Relaxed structures from a DFT study of a Si dangling bond (backed by one Ge, one O and one Si) near the interface of SiO2 on Si0.5Ge0.5(001) strained to Si

They can include metastable forms and reference structures, such as a clean host or a free molecule. Learned potentials proposed many of the starting structures, and made any amorphous part.

A reaction's end (Ge44H8O70Si89), relaxed in r2SCAN:
211
Lattice="10.8886 0 0 0 10.8886 0 0.5626 0.159 30.5215" pbc="T T T"
O 2.864 8.156 0.124
O 0.149 10.852 0.071
O 8.355 2.643 0.257
H 1.59 4.284 0.303
Si 4.464 4.16 0.608
Si 1.71 7.067 0.589
Si 3.938 9.307 0.624
Si 1.192 1.073 0.684
Si 9.102 9.035 0.747
Si 7.287 1.502 0.787
Si 9.391 3.8 0.813
Si 7.468 7.307 0.794
Si 2.876 5.417 1.883
Ge 5.714 2.764 2.047
Si 8.272 5.462 2.036
Ge 0.118 8.179 1.956
Ge 5.615 8.233 1.961
Si 2.781 10.832 1.993
Ge 0.129 2.658 2.085
Si 8.301 10.787 2.12
Ge 4.187 1.366 3.342
Ge 4.216 6.78 3.344
Si 1.559 4.078 3.363
Ge 9.7 6.759 3.439
Si 1.466 9.511 3.429
Ge 9.653 1.281 3.511
Si 6.991 4.126 3.496
Si 6.885 9.551 3.493
Si 8.331 2.744 4.845
Si 2.881 2.754 4.783
Ge 0.181 5.368 4.839
Si 2.865 8.169 4.763
Si 8.304 8.178 4.8
Ge 5.553 5.427 4.853
Ge 0.144 10.811 4.911
Ge 5.518 10.891 4.863
Ge 1.549 1.37 6.223
Ge 6.963 1.38 6.238
Si 4.185 4.073 6.24
Ge 1.562 6.796 6.218
Ge 6.98 6.812 6.235
Si 4.152 9.506 6.226
Si 9.669 4.049 6.253
Si 9.611 9.485 6.263
Si 2.863 5.409 7.65
Si 8.31 5.396 7.622
Ge 0.147 8.165 7.636
Ge 5.575 8.204 7.637
Si 2.841 10.85 7.634
Si 8.284 10.854 7.643
Ge 0.16 2.728 7.667
Ge 5.59 2.766 7.652
Ge 4.185 1.355 9.018
Ge 9.65 6.763 9.033
Si 1.51 9.521 9.047
Ge 9.63 1.339 9.066
Si 1.542 4.07 9.061
Si 6.987 4.088 9.06
Ge 4.202 6.8 9.062
Si 6.947 9.54 9.057
Si 8.299 8.164 10.399
Si 2.889 2.74 10.451
Si 8.305 2.748 10.474
Ge 5.605 5.413 10.473
Ge 11.032 5.379 10.458
Si 2.854 8.203 10.454
Ge 11.022 10.835 10.478
Ge 5.552 10.887 10.452
Ge 1.54 6.776 11.85
Si 9.596 9.476 11.822
Ge 1.56 1.352 11.857
Ge 6.914 1.399 11.88
Si 4.223 4.068 11.871
Si 9.661 4.063 11.887
Ge 7.005 6.811 11.874
Si 4.168 9.567 11.86
Ge 10.96 8.113 13.215
Ge 5.585 8.243 13.206
Si 8.221 10.802 13.18
Ge 11.069 2.725 13.269
Si 2.911 5.411 13.259
Si 8.34 5.412 13.293
Si 2.864 10.884 13.327
Ge 5.563 2.792 13.379
Ge 9.602 1.246 14.511
Ge 4.267 6.85 14.632
Si 1.458 9.44 14.563
Si 1.592 4.075 14.658
Si 6.916 9.537 14.678
Ge 4.172 1.394 14.827
Si 7.019 4.146 14.751
Ge 9.643 6.776 14.765
Si 10.935 10.718 15.869
Si 8.374 2.658 15.978
Si 2.803 8.167 15.978
Ge 11.131 5.385 16.1
Ge 5.816 5.711 16.128
Si 8.27 8.234 16.086
Si 3.023 2.993 16.222
Ge 5.619 10.887 16.183
O 1.084 0.882 16.579
Si 10.085 3.605 17.253
Si 7.316 1.162 17.433
Si 4.233 4.599 17.363
Si 1.83 6.58 17.408
Si 3.981 9.602 17.367
Si 9.442 9.75 17.38
Si 0.808 1.997 17.724
O 2.302 2.65 17.715
Ge 6.952 7.18 17.78
O 3.069 5.631 17.92
O 8.414 10.925 17.924
H 3.067 10.554 18.059
O 5.018 3.962 18.64
H 9.668 3.998 18.611
O 6.809 1.997 18.744
O 1.117 7.205 18.733
O 10.003 8.96 18.707
Si 5.356 8.561 18.892
O 11.226 1.198 19.051
Si 6.332 3.404 19.389
O 7.562 4.471 19.398
O 9.604 6.418 19.494
Si 10.647 7.673 19.466
Si 8.021 6.021 19.659
O 5.967 9.855 19.726
O 4.778 7.538 20.048
Si 10.948 1.249 20.64
O 5.872 3.14 20.901
O 9.359 1.203 21.015
O 11.058 8.15 20.958
O 0.706 2.625 21.155
O 7.737 6.289 21.249
Si 5.662 10.433 21.215
O 4.668 0.815 21.25
O 0.723 10.792 21.272
O 3.284 3.004 21.538
Si 4.738 2.359 21.742
Si 4.58 7.699 21.652
O 7.057 10.924 21.844
O 1.599 5 21.916
Si 10.949 9.454 21.912
O 3.05 7.306 21.999
O 4.947 9.233 22.049
Si 8.612 0.278 22.131
Si 1.798 3.378 22.069
O 9.367 9.734 22.156
O 5.535 6.712 22.492
Si 7.016 6.111 22.694
Si 2.35 6.108 22.828
O 6.958 4.566 23.198
O 5.244 2.49 23.276
O 0.794 9.182 23.319
O 8.751 0.986 23.57
O 1.517 2.854 23.569
O 3.508 5.279 23.6
O 7.744 6.978 23.854
O 1.389 6.726 23.967
Si 6.196 3.479 24.14
H 1.914 3.307 24.321
Si 0.688 8.082 24.495
O 10.048 7.739 24.793
Si 8.12 1.214 25.033
O 7.218 2.561 24.994
Si 3.899 5.124 25.148
O 5.272 4.287 25.198
Si 8.603 7.201 25.204
O 7.231 10.796 25.45
O 2.64 4.296 25.771
O 4.084 6.563 25.848
O 1.363 8.653 25.836
O 8.726 5.772 25.978
O 9.361 1.436 26.05
O 7.963 8.334 26.181
O 5.449 8.84 26.215
Si 6.907 9.539 26.432
H 2.834 10.609 26.483
O 0.85 2.584 26.745
Si 4.586 7.657 26.932
Si 2.159 9.42 27.016
Si 2.095 3.554 27.105
Si 10.211 2.196 27.192
O 9.453 3.611 27.493
Si 9.074 5.199 27.455
O 3.359 2.7 27.641
O 3.281 8.371 27.585
O 5.535 4.175 27.906
O 6.947 10.136 27.944
O 10.34 6.075 28.009
O 5.499 6.854 28.018
O 5.483 1.459 28.25
O 1.679 4.691 28.158
O 1.135 9.925 28.181
O 10.344 1.118 28.418
O 7.766 5.441 28.373
Si 4.739 2.879 28.464
Si 6.173 5.497 28.61
Si 6.201 0.212 29.007
Si 0.612 5.545 29.02
H 2.587 1.426 29.116
Si 10.939 10.667 29.138
O 9.809 9.616 29.649
O 2.207 1.968 29.814
O 1.448 6.707 29.775
O 5.09 10.228 29.811
H 7.738 7.271 29.881
O 7.282 0.86 30.005
O 4.514 3.187 30.043
O 10.694 4.606 30.046
O 5.861 5.412 30.207
H 2.293 3.914 30.323

A reaction's end (Ge44H8O70Si89), relaxed in r2SCAN:
211
Lattice="10.8886 0 0 0 10.8886 0 0.5626 0.159 30.5215" pbc="T T T"
O 2.898 8.182 0.133
O 8.39 2.694 0.272
Si 1.294 1.163 0.615
Si 4.402 4.205 0.619
Si 1.71 7.117 0.585
Si 3.979 9.321 0.659
Si 7.311 1.566 0.8
Si 7.508 7.349 0.797
Si 9.11 9.125 0.785
Si 9.461 3.806 0.858
Si 2.807 5.427 1.875
Ge 5.711 2.826 2.033
Si 8.32 5.5 2.029
Ge 5.64 8.229 1.982
Ge 0.141 8.252 1.957
Si 2.808 10.884 1.981
Ge 0.139 2.605 2.123
Si 8.283 10.843 2.166
Ge 4.212 1.403 3.344
Ge 4.206 6.777 3.331
Si 1.54 4.075 3.373
Ge 9.727 6.809 3.438
Si 1.497 9.563 3.428
Si 7.015 4.165 3.483
Si 6.882 9.569 3.518
Ge 9.652 1.289 3.566
Si 2.893 2.776 4.787
Ge 0.18 5.391 4.843
Ge 5.56 5.442 4.848
Si 2.876 8.189 4.755
Si 8.318 8.203 4.812
Ge 5.518 0.027 4.878
Si 8.33 2.775 4.859
Ge 0.16 10.819 4.937
Ge 1.561 1.393 6.233
Ge 6.969 1.402 6.25
Si 4.198 4.089 6.246
Ge 1.573 6.815 6.216
Ge 6.983 6.832 6.235
Si 4.154 9.522 6.232
Si 9.669 4.077 6.264
Si 9.624 9.496 6.284
Si 8.307 5.416 7.631
Ge 0.156 8.17 7.649
Ge 5.582 8.223 7.641
Si 2.843 10.863 7.643
Ge 0.165 2.75 7.671
Ge 5.593 2.779 7.664
Si 2.874 5.428 7.651
Si 8.294 10.873 7.651
Ge 4.19 1.364 9.027
Ge 9.656 6.772 9.044
Ge 9.639 1.355 9.074
Si 1.552 4.087 9.064
Si 6.99 4.102 9.07
Ge 4.21 6.815 9.068
Si 1.515 9.532 9.057
Si 6.955 9.555 9.063
Si 8.304 8.175 10.406
Si 2.893 2.75 10.457
Si 8.311 2.76 10.483
Ge 5.608 5.425 10.483
Ge 11.038 5.386 10.466
Si 2.86 8.213 10.463
Ge 11.027 10.846 10.487
Ge 5.558 10.896 10.46
Si 9.601 9.483 11.83
Ge 1.567 1.361 11.864
Ge 6.92 1.406 11.886
Si 4.227 4.077 11.879
Si 9.669 4.069 11.898
Ge 1.546 6.782 11.857
Ge 7.012 6.819 11.881
Si 4.176 9.575 11.87
Ge 10.962 8.116 13.222
Ge 5.591 8.248 13.216
Si 8.223 10.806 13.185
Ge 11.075 2.729 13.279
Si 2.914 5.415 13.27
Si 8.347 5.418 13.3
Si 2.869 10.891 13.335
Ge 5.567 2.798 13.384
Ge 9.608 1.246 14.515
Ge 4.273 6.851 14.64
Si 1.463 9.442 14.566
Si 1.597 4.077 14.671
Si 6.923 9.539 14.687
Ge 4.178 1.398 14.834
Si 7.027 4.147 14.756
Ge 9.649 6.777 14.778
Si 10.939 10.717 15.873
Si 8.383 2.658 15.981
Si 2.805 8.167 15.982
Ge 11.133 5.381 16.115
Ge 5.821 5.706 16.133
Si 8.275 8.236 16.099
Si 3.028 2.992 16.237
Ge 5.625 10.889 16.187
O 1.09 0.892 16.564
Si 10.089 3.597 17.271
Si 7.324 1.164 17.434
Si 4.237 4.6 17.375
Si 1.833 6.582 17.417
Si 3.985 9.605 17.365
Si 9.45 9.75 17.393
Si 0.815 1.983 17.733
O 2.307 2.641 17.727
Ge 6.955 7.171 17.787
O 3.073 5.634 17.925
O 8.42 10.928 17.928
H 3.072 10.555 18.061
H 9.656 3.99 18.623
O 6.817 2.006 18.737
O 5.023 3.973 18.656
O 1.119 7.209 18.739
O 10.006 8.961 18.724
Si 5.345 8.543 18.887
O 0.355 1.147 19.042
Si 6.332 3.4 19.405
O 7.556 4.473 19.444
O 9.606 6.413 19.493
Si 10.649 7.669 19.479
Si 8.024 6.025 19.677
O 5.967 9.82 19.735
O 4.734 7.519 20.023
Si 10.951 1.19 20.631
O 5.862 3.094 20.904
O 9.358 1.131 20.982
O 11.055 8.127 20.975
O 0.687 2.573 21.15
Si 5.672 10.374 21.235
O 4.685 0.759 21.288
O 7.751 6.327 21.264
O 0.739 10.752 21.283
O 3.273 2.919 21.526
Si 4.547 7.65 21.632
Si 4.737 2.31 21.751
O 1.624 4.944 21.816
Si 10.975 9.42 21.95
O 7.073 10.845 21.86
Si 1.793 3.332 22.04
O 3.017 7.276 21.988
Si 8.623 0.239 22.133
O 4.954 9.166 22.055
O 9.399 9.712 22.217
O 5.489 6.621 22.436
Si 6.99 6.092 22.684
Si 2.305 6.054 22.776
O 6.981 4.532 23.144
O 5.23 2.485 23.286
O 0.838 9.132 23.342
O 8.74 1.018 23.537
O 1.499 2.864 23.557
O 3.452 5.242 23.588
O 1.257 6.61 23.858
O 7.618 6.954 23.901
Si 6.2 3.486 24.116
H 1.936 3.305 24.293
Si 0.643 7.978 24.47
O 9.959 7.735 24.658
Si 8.122 1.238 25.005
O 7.21 2.577 24.989
Si 3.914 5.155 25.122
O 5.304 4.344 25.158
Si 8.556 7.213 25.194
O 7.24 10.817 25.427
O 2.715 4.3 25.819
O 4.1 6.619 25.763
O 1.31 8.345 25.863
O 9.367 1.481 26.009
O 8.74 5.814 26.011
H 2.416 10.471 25.987
O 7.951 8.358 26.182
O 5.438 8.9 26.232
Si 6.908 9.574 26.422
O 0.811 2.692 26.723
Si 4.531 7.708 26.885
Si 2.018 9.409 26.921
Si 2.084 3.598 27.124
Si 10.183 2.251 27.164
O 9.387 3.632 27.506
Si 9.021 5.22 27.49
O 3.219 8.413 27.504
O 3.26 2.655 27.745
H 3.189 0.812 27.872
O 5.415 4.2 27.916
O 0.759 9.769 27.921
O 6.974 10.208 27.925
O 5.414 6.882 27.993
O 10.277 6.044 28.137
O 1.716 4.746 28.185
O 5.465 1.5 28.321
O 2.978 10.844 28.27
O 10.339 1.192 28.386
O 7.674 5.454 28.356
Si 4.67 2.898 28.519
Si 6.081 5.531 28.593
H 3.765 10.521 28.733
Si 6.26 0.257 29.023
Si 10.937 10.7 29.031
Si 0.633 5.564 29.062
O 9.788 9.78 29.73
O 1.446 6.767 29.774
O 5.171 10.221 29.828
H 7.768 7.309 29.885
O 7.333 0.912 30.011
H 2.432 2.209 30.124
O 4.404 3.224 30.082
O 10.902 4.548 30.142
O 5.78 5.449 30.195
O 0.939 0.23 30.328

A reaction's end (Ge44H8O70Si89), relaxed in r2SCAN:
211
Lattice="10.8886 0 0 0 10.8886 0 0.5626 0.159 30.5215" pbc="T T T"
O 0.088 0.17 0.018
O 2.925 8.126 0.149
O 8.433 2.655 0.272
Si 4.354 4.207 0.623
Si 1.718 7.081 0.588
Si 1.415 0.889 0.657
Si 9.121 9.053 0.749
Si 4.01 9.236 0.721
Si 7.328 1.529 0.756
Si 9.502 3.778 0.844
Si 7.547 7.259 0.794
Si 2.827 5.432 1.918
Ge 0.32 2.601 1.984
Ge 5.684 2.762 1.975
Ge 0.138 8.191 1.964
Ge 5.703 8.163 1.991
Si 8.335 5.419 2.058
Si 8.315 10.8 2.114
Si 2.817 10.68 2.152
Ge 4.223 1.342 3.35
Ge 9.758 1.27 3.438
Si 1.58 4.051 3.385
Ge 4.241 6.756 3.358
Si 6.996 4.082 3.462
Ge 9.732 6.751 3.451
Si 1.469 9.416 3.538
Si 6.928 9.542 3.505
Si 2.918 2.733 4.793
Si 8.384 2.71 4.788
Ge 5.579 5.383 4.849
Si 2.899 8.103 4.826
Si 8.337 8.167 4.814
Ge 0.198 5.344 4.852
Ge 0.152 10.796 4.933
Ge 5.55 10.87 4.874
Ge 1.575 1.351 6.228
Ge 7.022 1.355 6.219
Si 9.675 4.024 6.243
Ge 6.998 6.789 6.228
Si 4.179 9.488 6.243
Si 4.219 4.042 6.255
Ge 1.59 6.736 6.258
Si 9.633 9.466 6.288
Ge 5.64 2.736 7.645
Si 8.326 5.375 7.62
Ge 0.178 8.14 7.647
Ge 5.602 8.18 7.644
Si 2.864 10.832 7.644
Ge 0.176 2.712 7.662
Si 2.895 5.363 7.681
Si 8.308 10.833 7.659
Ge 4.217 1.338 9.016
Ge 9.669 6.742 9.034
Ge 9.654 1.324 9.073
Si 1.557 4.038 9.076
Si 7.01 4.071 9.066
Ge 4.225 6.781 9.072
Si 1.533 9.503 9.057
Si 6.965 9.52 9.067
Si 8.319 8.144 10.404
Si 2.913 2.714 10.456
Si 8.328 2.734 10.481
Ge 5.626 5.394 10.481
Ge 11.05 5.361 10.464
Si 2.876 8.186 10.463
Ge 11.044 10.82 10.485
Ge 5.57 10.868 10.46
Si 9.612 9.462 11.825
Ge 1.582 1.334 11.866
Ge 6.931 1.386 11.883
Si 9.679 4.05 11.897
Si 4.238 4.054 11.876
Ge 1.556 6.762 11.855
Ge 7.024 6.796 11.882
Si 4.185 9.554 11.87
Ge 10.974 8.101 13.218
Ge 5.603 8.231 13.213
Si 8.236 10.79 13.181
Ge 11.089 2.713 13.274
Si 2.927 5.397 13.264
Si 8.357 5.401 13.302
Si 2.881 10.87 13.339
Ge 5.579 2.782 13.382
Ge 9.615 1.238 14.511
Ge 4.278 6.84 14.636
Si 1.467 9.43 14.567
Si 1.605 4.068 14.667
Si 6.929 9.531 14.683
Ge 4.186 1.389 14.833
Si 7.03 4.14 14.758
Ge 9.656 6.77 14.773
Si 10.945 10.714 15.87
Si 8.387 2.651 15.977
Si 2.808 8.155 15.981
Ge 11.144 5.381 16.107
Ge 5.828 5.708 16.135
Si 8.283 8.231 16.092
Si 3.036 2.988 16.232
Ge 5.632 10.884 16.186
O 1.094 0.884 16.572
Si 10.093 3.603 17.255
Si 7.328 1.162 17.439
Si 4.243 4.598 17.37
Si 1.837 6.576 17.423
Si 3.983 9.601 17.355
Si 9.453 9.75 17.382
Si 0.816 1.993 17.722
O 2.312 2.642 17.722
Ge 6.959 7.186 17.788
O 3.078 5.627 17.931
O 8.424 10.923 17.929
H 3.069 10.554 18.045
O 5.035 3.966 18.644
H 9.669 3.997 18.611
O 6.83 2.007 18.746
O 1.122 7.199 18.749
O 10.015 8.961 18.709
Si 5.352 8.572 18.886
O 11.22 1.186 19.041
Si 6.349 3.411 19.396
O 7.574 4.483 19.417
O 9.606 6.428 19.518
Si 10.653 7.679 19.48
Si 8.022 6.036 19.677
O 5.939 9.883 19.709
O 4.777 7.554 20.046
Si 10.931 1.27 20.627
O 5.881 3.145 20.904
O 9.341 1.23 20.997
O 11.056 8.176 20.968
O 0.685 2.66 21.113
O 4.634 0.849 21.238
Si 5.629 10.467 21.195
O 7.721 6.32 21.261
O 0.703 10.823 21.282
O 3.265 3.056 21.463
Si 4.558 7.733 21.647
Si 4.705 2.396 21.718
O 7.028 10.955 21.814
O 1.572 5.036 21.889
Si 10.926 9.484 21.915
Si 1.783 3.413 22.022
O 3.026 7.342 21.978
O 4.913 9.271 22.032
Si 8.582 0.305 22.106
O 9.339 9.761 22.136
O 5.517 6.764 22.502
Si 6.993 6.15 22.705
Si 2.319 6.144 22.804
O 6.915 4.603 23.194
O 5.161 2.552 23.265
O 0.751 9.22 23.332
O 8.697 1.013 23.547
O 1.526 2.864 23.515
O 3.484 5.322 23.573
O 1.352 6.758 23.94
O 7.721 7.004 23.875
Si 6.132 3.524 24.129
H 1.912 3.316 24.275
Si 0.661 8.108 24.499
O 10.024 7.762 24.818
Si 8.05 1.244 25.001
O 7.14 2.582 24.967
Si 3.85 5.165 25.128
O 5.234 4.345 25.2
Si 8.574 7.239 25.229
O 7.171 10.822 25.431
O 2.59 4.317 25.713
O 4 6.599 25.843
O 1.356 8.663 25.834
O 9.282 1.499 26.012
O 8.691 5.817 26.016
O 7.935 8.386 26.194
O 5.414 8.837 26.197
Si 6.851 9.572 26.421
H 2.786 10.653 26.465
O 0.746 2.682 26.67
Si 4.532 7.676 26.928
Si 2.129 9.462 27.013
Si 2.003 3.624 27.054
Si 10.138 2.241 27.154
O 9.386 3.643 27.53
Si 8.995 5.227 27.496
O 3.207 2.742 27.649
O 3.259 8.428 27.597
O 6.844 10.195 27.927
O 5.402 4.155 27.966
O 5.422 6.85 28.015
O 1.617 4.818 28.066
O 10.226 6.117 28.11
O 1.091 9.933 28.172
O 10.284 1.122 28.335
O 5.357 1.509 28.416
O 7.657 5.426 28.373
Si 4.532 2.901 28.545
Si 6.067 5.484 28.62
Si 6.187 0.265 29.046
Si 0.592 5.621 29.018
Si 10.924 10.727 29.111
H 1.529 2.496 29.231
H 0.933 2.824 29.518
O 9.827 9.656 29.666
O 2.927 1.107 29.834
O 1.462 6.77 29.754
H 3.712 0.543 29.866
O 7.356 0.901 29.948
H 7.78 7.223 29.89
O 5.138 10.274 29.948
O 4.192 3.357 30.072
O 10.816 4.65 30.112
O 5.788 5.433 30.228

A reaction's end (Ge44H8O70Si89), relaxed in r2SCAN:
211
Lattice="10.8886 0 0 0 10.8886 0 0.5626 0.159 30.5215" pbc="T T T"
O 2.903 8.132 0.157
O 8.406 2.671 0.288
Si 1.496 1.077 0.643
Si 4.339 4.223 0.57
Si 1.707 7.096 0.62
Si 3.948 9.29 0.719
Si 7.302 1.531 0.761
Si 7.536 7.341 0.787
Si 9.158 9.109 0.764
Si 9.463 3.801 0.875
Ge 5.628 2.748 1.948
Si 2.817 5.428 1.913
Si 8.3 5.472 2.037
Ge 0.135 8.208 1.997
Ge 5.663 8.208 1.98
Ge 0.252 2.593 2.074
Si 8.3 10.824 2.134
Si 2.73 10.696 2.167
Ge 4.182 1.322 3.347
Si 1.563 4.061 3.402
Si 6.961 4.089 3.424
Ge 4.237 6.761 3.353
Ge 9.714 1.266 3.501
Ge 9.713 6.76 3.457
Si 6.91 9.546 3.51
Si 1.464 9.411 3.578
Si 2.905 2.73 4.797
Si 8.337 2.727 4.796
Ge 5.565 5.382 4.843
Si 2.888 8.087 4.842
Si 8.319 8.172 4.821
Ge 0.183 5.358 4.863
Ge 5.534 10.88 4.876
Ge 0.136 10.785 4.962
Ge 1.558 1.355 6.237
Ge 6.994 1.362 6.233
Si 9.651 4.032 6.242
Ge 6.98 6.789 6.228
Si 4.168 9.488 6.244
Si 4.203 4.043 6.257
Ge 1.574 6.736 6.279
Si 9.61 9.463 6.307
Si 8.31 5.379 7.625
Ge 5.586 8.18 7.646
Si 2.849 10.831 7.646
Ge 0.153 2.714 7.663
Ge 5.616 2.74 7.657
Si 2.879 5.358 7.689
Ge 0.161 8.141 7.662
Si 8.287 10.838 7.668
Ge 4.199 1.336 9.023
Ge 9.653 6.74 9.044
Ge 9.638 1.324 9.078
Si 1.54 4.034 9.081
Si 6.995 4.072 9.07
Ge 4.21 6.78 9.075
Si 1.52 9.505 9.064
Si 6.949 9.519 9.072
Si 8.305 8.144 10.409
Si 2.895 2.71 10.463
Si 8.313 2.734 10.485
Ge 5.612 5.395 10.485
Ge 11.036 5.358 10.469
Si 2.863 8.185 10.466
Ge 11.03 10.821 10.49
Ge 5.554 10.866 10.464
Si 9.601 9.46 11.828
Ge 1.568 1.331 11.874
Ge 6.917 1.383 11.884
Si 9.666 4.046 11.901
Si 4.224 4.052 11.877
Ge 1.545 6.758 11.856
Ge 7.011 6.794 11.885
Si 4.172 9.551 11.874
Ge 10.966 8.098 13.218
Ge 5.591 8.227 13.216
Si 8.223 10.787 13.182
Ge 11.077 2.71 13.279
Si 2.915 5.395 13.267
Si 8.346 5.397 13.303
Si 2.869 10.866 13.343
Ge 5.566 2.778 13.383
Ge 9.602 1.233 14.511
Ge 4.269 6.836 14.639
Si 1.46 9.421 14.57
Si 1.596 4.063 14.669
Si 6.919 9.526 14.684
Ge 4.176 1.384 14.835
Si 7.019 4.134 14.757
Ge 9.649 6.766 14.77
Si 10.938 10.708 15.865
Si 8.377 2.647 15.978
Si 2.805 8.152 15.987
Ge 11.136 5.379 16.106
Ge 5.819 5.7 16.135
Si 8.279 8.227 16.087
Si 3.027 2.982 16.233
Ge 5.623 10.879 16.188
O 1.09 0.884 16.554
Si 10.085 3.599 17.252
Si 7.321 1.155 17.437
Si 4.236 4.59 17.373
Si 1.833 6.569 17.421
Si 3.982 9.595 17.367
Si 9.447 9.746 17.379
Si 0.805 1.987 17.709
O 2.302 2.634 17.724
Ge 6.96 7.176 17.78
O 3.071 5.619 17.933
O 8.416 10.917 17.927
H 3.068 10.547 18.06
O 5.026 3.956 18.648
H 9.669 3.984 18.613
O 6.822 1.997 18.747
O 1.117 7.194 18.745
O 10.005 8.952 18.704
Si 5.367 8.563 18.884
O 11.195 1.166 19.015
Si 6.344 3.403 19.393
O 7.569 4.474 19.41
O 9.602 6.415 19.508
Si 10.645 7.668 19.469
Si 8.018 6.026 19.672
O 5.975 9.863 19.713
O 4.802 7.54 20.046
Si 10.934 1.254 20.605
O 5.886 3.14 20.906
O 9.352 1.228 21.007
O 11.044 8.16 20.959
O 0.71 2.637 21.074
O 4.66 0.825 21.224
Si 5.66 10.449 21.196
O 7.727 6.303 21.261
O 0.711 10.806 21.251
O 3.282 3.009 21.494
Si 4.579 7.722 21.644
Si 4.731 2.365 21.722
O 1.614 5.019 21.792
O 7.048 10.95 21.831
Si 10.935 9.474 21.896
Si 1.791 3.401 21.991
O 3.039 7.344 21.962
O 4.943 9.255 22.035
Si 8.6 0.307 22.123
O 9.356 9.763 22.149
O 5.524 6.744 22.507
Si 2.319 6.124 22.74
Si 7.003 6.136 22.708
O 6.927 4.591 23.206
O 5.211 2.503 23.264
O 0.78 9.206 23.301
O 1.474 2.912 23.495
O 3.473 5.31 23.537
O 8.721 1.021 23.563
O 1.291 6.699 23.839
O 7.731 6.997 23.875
Si 6.15 3.501 24.132
H 1.85 3.377 24.25
Si 0.675 8.066 24.437
O 10.035 7.784 24.805
Si 8.082 1.248 25.023
O 7.169 2.587 24.993
Si 3.852 5.17 25.089
O 5.207 4.307 25.176
Si 8.592 7.246 25.221
O 7.204 10.826 25.446
O 2.567 4.379 25.704
O 1.453 8.553 25.747
O 4.055 6.603 25.792
O 9.315 1.488 26.044
O 8.729 5.822 26.007
O 7.954 8.382 26.2
O 5.44 8.844 26.177
Si 6.874 9.575 26.431
H 2.84 10.586 26.36
O 0.788 2.689 26.659
Si 4.57 7.669 26.896
Si 2.168 9.407 26.917
Si 2.046 3.627 27.037
Si 10.188 2.245 27.165
O 3.315 2.764 27.54
O 9.431 3.652 27.526
Si 9.044 5.236 27.484
O 3.285 8.398 27.569
O 5.572 4.15 27.904
O 6.846 10.189 27.937
O 5.465 6.841 27.978
O 1.055 9.901 27.985
O 1.669 4.789 28.107
O 10.284 6.119 28.092
O 10.383 1.172 28.38
O 5.379 1.508 28.412
Si 4.642 2.935 28.431
O 7.738 5.479 28.395
Si 6.144 5.505 28.602
Si 0.617 5.614 29.021
Si 6.168 0.243 29.066
Si 11.063 10.732 29.059
O 1.606 2.592 29.623
H 2.397 3.154 29.731
O 9.938 9.748 29.706
H 0.848 3.191 29.761
O 1.448 6.756 29.791
O 4.159 3.466 29.913
H 7.781 7.307 29.878
O 5.135 10.247 29.943
O 7.348 0.887 29.958
O 10.831 4.573 30.081
O 5.819 5.432 30.199
O 1.091 0.201 30.34
H 3.356 1.482 30.504
